Within ωB97M-V//r2SCAN+rVV10, the etch reaction LiF(s) + NH3(g) → Li(NH2)(g) + HF(g) of LiF bulk [Fm-3m] (remark: only r2SCAN+rVV10 has a lab check's verdict) is found to have an overall reaction energy per atom removed of 4.55 eV.
Within r2SCAN-D4//ωB97X-D3(BJ), the gas-phase reaction MoCp2 + SiH(OSiH3)3 → MoH(Si(OSiH3)3)Cp2 (second reactant: a molecular model of a hydride; surface modeled: silica) (remark: not checked against measurements) is found to have a reaction enthalpy at 298 K of -161.8 kJ/mol.